low-density a-InGaZnO4 model with ρ = 4.75 g·cm⁻³, O atom (bonded to 4 Zn; 2.63 Å from the defect) at an O vacancy holding one H (charge -1; as H on metal; the missing O was bonded to 1 In and 2 Ga; nearest metals Ga at 1.6 Å, Ga at 1.8 Å, In at 2.3 Å, Zn at 3.2 Å and Zn at 3.2 Å)
functional: r2SCAN meta-GGA
remark: such values missed their lab check; a learned potential made the glass; metals trap two of the electrons, and in HSE06 such forms are almost never as stable as charge +1
¹⁷O quadrupole coupling C_Q (eQV_zz/h): 2.99 MHz
electric-field-gradient (EFG) asymmetry η: 0.66